Calculated properties

formula; symmetry; system; method; remark; log₁₀ ceq (dissolved N atoms per host atom, T = 100 °C); log₁₀ ceq (dissolved N atoms per host atom, T = 400 °C); log₁₀ ceq (dissolved N atoms per host atom, T = 800 °C)
Nb; Im3̄m; interstitial nitrogen (Nᵢ), P_NH₃ = P_H₂ = 1 bar, solid solution only, compounds not considered; RPBE on rescaled r²SCAN geometries; "the same calculation in r2SCAN missed its lab check on heats of solution; beyond the dilute limit, so only a formal value"; 23.2; 13.6; 9.4
V; Im3̄m; interstitial nitrogen (Nᵢ), at 1 bar N₂, assuming no compound formation; r²SCAN; "this method missed its lab check on heats of solution; run without spin, though r2SCAN would give the crystal moments; beyond the dilute limit, so only a formal value"; 40.0; 20.3; 11.3
Cu; Fm3̄m; N trapped at a vacancy, vacancies in thermal equilibrium, N₂ partial pressure of 1 bar, neglecting compound formation; r²SCAN; not checked against measurements; -40.8; -24.2; -16.4
Co; Fm3̄m; N trapped at a vacancy, ferromagnetic, equilibrium vacancy concentration, p(N₂) = 1 bar, assuming no compound formation; PBEsol on rescaled RPBE geometries; not checked against measurements; -21.4; -13.5; -9.8
Mo; Im3̄m; N trapped at a vacancy, vacancies in thermal equilibrium, N₂ partial pressure of 1 bar, neglecting compound formation; r²SCAN+rVV10 on rescaled r²SCAN geometries; not checked against measurements; -25.9; -16.0; -11.3
PtAl₂; Fm3̄m; interstitial nitrogen (Nᵢ), P_NH₃ = P_H₂ = 1 bar, solid solution only, compounds not considered; RPBE on rescaled r²SCAN geometries; "not checked against measurements; a lower, broken-up form of the interstitial isn't counted"; -26.3; -13.8; -7.8